Calculated properties

| Formula | Symmetry | Case | Method | Remark | Result |
|---|---|---|---|---|---|
| SiGe | Ama2 | uniaxial strain ε = -2% along [010] | MACE-MPA-0 (machine-learned potential) | - | strain energy 2.189 meV per atom; axial stress under uniaxial loading (tensile positive) -1.581 GPa |
| Al3TaLaSr3O12 | Amm2 | uniaxial strain ε = -1.6% along [100] | MACE-MPA-0 (machine-learned potential) | - | strain energy 2.294 meV per atom; axial stress under uniaxial loading (tensile positive) -3.965 GPa |
| MgCa3LiB3N6 | R-3m | biaxial ε∥ = +3.6%, (0001) plane | BLYP | - | strain energy 18.48 meV per atom; avg. in-plane stress (+ = tension) 6.097 GPa |
| Ti2ZnMgO6 | R3 | biaxial ε∥ = +0.5%, (0001) plane | rigid-ion Morse (force field) | - | strain energy 0.661 meV per atom; avg. in-plane stress (+ = tension) 2.011 GPa |
| quartz (silicon dioxide) | P3_121 | biaxial ε∥ = -2%, (0001) plane | rev-vdW-DF2 | - | strain energy 3.136 meV per atom; avg. in-plane stress (+ = tension) -1.905 GPa |
| Ge2Si3 | R-3m | +4.5% biaxial strain in the (11-20) plane | DFT-LDA | - | strain energy 48.16 meV per atom; avg. in-plane stress (+ = tension) 7.807 GPa |
| AlGa2InSb4 | R3m | uniaxial strain ε = -3% along [0001] | r2SCAN meta-GGA | - | strain energy 8.112 meV per atom; axial stress under uniaxial loading (tensile positive) -2.821 GPa |
| V4CuCaO12 | P-1 | biaxial ε∥ = -0.75%, (001) plane | PET-OMat-S (machine-learned potential) | - | strain energy 0.371 meV per atom; avg. in-plane stress (+ = tension) -0.622 GPa |
| ScGe2SbSe5 | P3m1 | biaxially strained by -2.25% in the (0001) plane, cell otherwise fixed | rev-vdW-DF2 | - | strain energy 10.13 meV per atom; avg. in-plane stress (+ = tension) -3.068 GPa |
| Zr2TiMoN4 | I-4m2 | +1% biaxial strain in the (001) plane | PET-OMAD-S (machine-learned potential) | - | strain energy 4.088 meV per atom; avg. in-plane stress (+ = tension) 5.877 GPa |
| In6Se7 | P21/m | -1% uniaxial strain along [100] | PET-OMAD-S (machine-learned potential) | - | strain energy 0.324 meV per atom; axial stress under uniaxial loading (tensile positive) -0.448 GPa |
| GaInCu2O4 | Pnnm | biaxial ε∥ = -1%, (100) plane | PET-OMat-S+D3(BJ) (machine-learned potential) | - | strain energy 2.376 meV per atom; avg. in-plane stress (+ = tension) -3.139 GPa |
| Sr3HfTi2O9 | P4/mmm | +6.75% shear strain between [100] and [001] | r2SCAN meta-GGA | doubtful: the cells may differ in a second way, such as a distortion that only some of them made, so their differences needn't come from the stated change | strain energy 17.51 meV per atom |
| SnSi2O6 | C2 | -1.5% biaxial strain in the (001) plane | PET-OMAD-S (machine-learned potential) | - | strain energy 1.211 meV per atom; avg. in-plane stress (+ = tension) -0.905 GPa |
| SnCuAg2 | Pmm2 | +4.5% shear, axes [001] and [100] | PET-OMAD-S (machine-learned potential) | - | strain energy 3.695 meV per atom; σ_shear 1.460 GPa |
| delafossite CoPtO2 | - | uniaxial strain ε = -1.5% along [11-20] | PET-OMat-S (machine-learned potential) | - | strain energy 2.068 meV per atom; axial stress under uniaxial loading (tensile positive) -4.185 GPa |